Calculated properties

Within r²SCAN+rVV10, R-3m KLuS2(10-14) on P63/mmc WSe2(0001), fit 2 is found to have a work of separation W_sep of 0.325 J/m², a shortest interatomic distance across the interface of 3.46 Å and an interface dipole of -0.169 eV.